DFT results

Cd2HgZnS4 (R3m) / MACE-MPA-0 (machine-learned potential) / lowest optical-branch frequency at the BZ center (negative for an imaginary mode): 27.13 1/cm
rhombohedral Co2Ag3 (R-3m) / SevenNet-l3i5 (machine-learned potential) / lowest optical-branch frequency at the BZ center (negative for an imaginary mode): 44.49 1/cm